Calculated properties

| formula | case | theory | remark | result |
|---|---|---|---|---|
| amorphous oxide of Ga and Zn in the atomic ratio 2:1 | Ga atom (neighbours O at 1.90, 1.91, 1.98 and 1.98 Å; H at 1.59 Å; nearest metal Ga at 2.89 Å; 1.59 Å from the defect) at interstitial H (charge -1; as H on metal; nearest metals Ga at 1.6 Å, Ga at 2.5 Å, Zn at 2.6 Å, Ga at 2.9 Å and Ga at 3.1 Å) | r2SCAN meta-GGA | not checked against measurements; a learned potential made the glass; usually not the lowest form at this charge; without the cell's charged background, about 0.2 eV higher per unit of positive charge; with the core hole its sign may differ | initial-state chemical shift of the Ga 1s binding energy from its mean in the defect-free film -0.59 eV; initial-state Ga 1s core-level binding energy shift relative to the same atom in the defect-free structure -0.74 eV |
| vacant N site near the boundary between HfO2 and GaN(0001) | at a depth of 1.5 Å in GaN, measured from interface 1 between its Ga face (0001) and HfO2 | HSE06 hybrid DFT | one site in one model; the defect moves or rebonds away from this site; includes a wider rearrangement of the stack; this method missed its lab check | (+3/+1) charge transition level above the VBM of GaN 1.68 eV |
| gaseous Al(acac) | name: (acetylacetonato)aluminium | binary-encounter-Bethe (BEB) theory on G0W0 levels//ωB97X-D3(BJ) | not checked against measurements | Maxwell-averaged electron ionisation rate coefficient ⟨σv⟩ at Te = 2 eV 1.3e-15 m³/s; Maxwell-averaged electron ionisation rate coefficient ⟨σv⟩ at Te = 3 eV 7e-15 m³/s; Maxwell-averaged electron ionisation rate coefficient ⟨σv⟩ at Te = 5 eV 3.3e-14 m³/s; Maxwell-averaged electron ionisation rate coefficient ⟨σv⟩ at Te = 10 eV 1.4e-13 m³/s |
| magnesium-doped Hf0.25Zr0.75O2 in the polar Pca2_1 phase, Mg on 6.25% of cation sites with compensating V_O on 3.12% of O sites | zero stress, single Zr23Hf7Mg2O62 SQS, homogeneous polarization switching via Pbcm, O ions crossing the cation planes | r2SCAN meta-GGA | the same calculation in r2SCAN+rVV10 missed its lab check; real films switch at far lower fields | ideal coercive field from the steepest point of the switching energy profile, forward 19.2 MV/cm; intrinsic coercive field from the maximum slope of the switching path, backward 14.0 MV/cm |
| O vacancy with added F near the interface of nitrided SiO2 on the polar faces of 4H-SiC | 0.6 Å into the amorphous SiO2 from interface 2, the C face, (000-1), of 4H-SiC against nitrided SiO2 | HSE06 hybrid DFT | one site in one model | M_tot (spin) for charge state +1 0.00 μB; closest-neighbor bond length of the F atom, to Si, charge state +1 1.683 Å; net atomic charge on the F atom from IAO population analysis, charge state +1 -0.36 e |
| amorphous InGaZnO4 surface with 6.9 OH groups per nm² | band of the Ga-O stretch of O bonded to two Ga and In (one mode per cell) at the reacting site before the step O-GaMe2* + H2O → O-GaMe(OH)* + CH4 (earlier: GaMe3 binds at O-H and loses Me as CH4), supercell cross-section 1.2 nm² | rev-vdW-DF2 | such values missed their lab check in r2SCAN+rVV10; one small patch, and a learned potential made the glass | harmonic wavenumber 540 cm^-1 |
| CN* on CsCl-structured RuSi(110), Ru/Si-terminated, precovered with 14.4 Si nm⁻² | cell cross-section 0.97 nm^2 | rev-vdW-DF2 | this method missed its lab check on clean surfaces; the surface itself rearranges; an adsorbed state may be short-lived | formation energy (gas-phase references: CH4, NH3, H2) 2.62 eV; shift in adsorption energy vs. the clean surface (positive if weaker) 0.00 eV |
| 4H-SiC | Pd dopant on a Si site, 4H polytype, charge -2, spin 1, on the hexagonal site of Si, about C3v symmetry, nucleus: Si with 4 C at 1.80 to 1.90 Å, 3.08 Å from the atom with the most spin, mean of 3 alike | PBEsol on HSE06 geometries | the ground state is unsure | Voronoi spin population of the atom 0.011 electrons |
| zircon-type HfSiO4 | Sb dopant on a Hf site, total magnetization (μB): 1 for q = -2, 0 for q = -3 | r2SCAN meta-GGA | one charge is never the lowest (negative U); a lower electronic state was found; one vibration describes it poorly; such barriers missed their lab check, and real ones can be far lower | classical electron-capture energy barrier from the crossing of the configuration-coordinate curves, initial charge -2 0.70 eV; nonradiative electron capture barrier in the Marcus approximation, charge state -2 before capture 0.30 eV; hole capture barrier from Marcus theory (initial charge state -3) 1.82 eV |
| adsorbate-free Co (0001) facet | C atom (bonded to O and 2 C, and to Co of the surface) of intact adsorbed acetone, surface concentration Γ = 1.19 nm⁻² | PBEsol ΔSCF on r2SCAN+rVV10 geometries | not checked against measurements | core-level C 1s binding-energy shift (relative to C bonded to O and 2 C in gaseous acetone, after adding the adsorbate-free surface's work function) -3.36 eV |
| F-43m CdTe containing 2.3×10²⁰ cm⁻³ of Na_Cd defects (1.56% of Cd sites) | ordered neutral dopants, undoped-host lattice (r2SCAN+rVV10), site sym. -43m | r2SCAN meta-GGA | not checked against measurements | average first-shell distance around sodium 2.921 Å; distance of Na from the ideal lattice position 0.00 Å; mean radius R1 of the replaced atom's first coordination shell in the dopant-free host 2.822 Å |
| perovskite NaTaO3 | (110) film at -2% biaxial strain, space group Pnma, pseudocubic axes a ≤ b | PBEsol on r2SCAN+rVV10 geometries | not checked against measurements | average sodium Born charge along a 1.05 e; mean Na BEC along b 1.05 e; average c-axis Born charge of sodium 1.07 e; average tantalum Born charge along a 8.23 e; mean Ta BEC along b 8.23 e; average c-axis Born charge of tantalum 8.24 e |